Calculated properties

1. RbHg2 (Imma): DFT-PBEsol lattice constant a 5.306 angstrom, unit-cell edge length b 8.392 angstrom, length of lattice vector c 8.893 angstrom, density 8.162 g/cm^3, mean nearest-neighbour distance 3.255 angstrom, shortest interatomic distance 3.065 angstrom; vs measured: density 8.06 g/cm³ (KHg2 type)
2. wurtzite CdS (P63mc): DFT-PBE lattice constant a 4.189 angstrom, length of lattice vector c 6.817 angstrom; vs measured: a = 4.136, c = 6.713 Å (hexagonal)
3. NbSiC₂ (R3m), point defect Al_Si, 14.3% Al doping: DFT-PBEsol lattice constant a 3.212 angstrom, length of lattice vector c 16.46 angstrom, average nearest-neighbor distance at the 4-coordinate dopant site 2.052 angstrom, change in average atomic volume 1.030 %
4. Al7P3As4 (C2), Mg substituting for Al (site 2 of 4), 1 in 14: DFT-PBE lattice constant a 12.65 angstrom, unit-cell edge length b 5.667 angstrom, length of lattice vector c 8.927 angstrom, average nearest-neighbor distance at the 4-coordinate dopant site 2.555 angstrom, change in average atomic volume 1.153 %
5. 4H-SnS2 (P63mc): PBE+D3(BJ) lattice constant a 3.668 angstrom, length of lattice vector c 11.65 angstrom, density 4.470 g/cm^3, mean nearest-neighbour distance 2.583 angstrom, average spacing between neighboring layers 5.827 angstrom; vs measured: a = 3.649 Å (C27 polytype); SnS2 (α): density 4.5 g/cm³
6. NiAs-type nickel bismuthide, point defect Sb_Bi, 25% Sb doping: DFT-PBEsol lattice constant a 4.051 angstrom, length of lattice vector c 5.170 angstrom, average nearest-neighbor distance at the 6-coordinate dopant site 2.642 angstrom, change in average atomic volume -2.679 %
7. NbMoCSi (P3m1): DFT (r2SCAN) lattice constant a 3.001 angstrom, length of lattice vector c 6.774 angstrom
8. Cd₃ZnSeTe₃ (R3m): DFT-PBE lattice constant a 4.514 angstrom, length of lattice vector c 44.30 angstrom